| Compound | Case | Theory | Remark | Result |
|---|---|---|---|---|
| α-cristobalite SiO2(101) with 4.9 single silanols per nm² | reaction O-Zr(C5H5)(OH)2* + H2O → O-Zr(OH)3* + CpH (co-reactant's ligand exchange; following O-H* + ZrCp(NMe2)3 → O-Zr(C5H5)(NMe2)2* + HNMe2 and then O-Zr(C5H5)(NMe2)2* + H2O → O-Zr(C5H5)(NMe2)(OH)* + HNMe2 and then O-Zr(C5H5)(NMe2)(OH)* + H2O → O-Zr(C5H5)(OH)2* + HNMe2; the grafted Zr is bonded to one O of the surface), 1.63 nm² cell | HSE06-D3(BJ)//r2SCAN+rVV10 with a ωB97M-V cluster correction | r2SCAN+rVV10 missed its lab check on barriers; a higher saddle may lie on the way; a lower path may exist | activation energy from the adsorbed state 1.26 eV; relative energy of the TS (separated reactants = 0) 0.51 eV; reverse energy barrier from the product state before desorption 0.73 eV; overall barrier for reaction and desorption, taken as the largest uphill energy difference from any earlier to any later state 1.26 eV |
| Ge(111) surface with each topmost Ge atom bonded to one H atom | etch step (*Ge)GeH3 + H2O(g) → *GeH + GeH3(OH)(g) (H2O breaking the last Ge-Ge back bond), 1.25 nm² surface cell | HSE06-D3(BJ)//r2SCAN+rVV10 with a ωB97M-V cluster correction | r2SCAN+rVV10 missed its lab check on barriers | activation energy from the adsorbed state 1.74 eV; relative TS energy (separated reactants = 0) 1.60 eV; backward activation energy Ea,b (adsorbed products as reference) 1.33 eV; overall reaction barrier, taken as the greatest climb from any state to a later one on the energy profile including desorption 1.74 eV |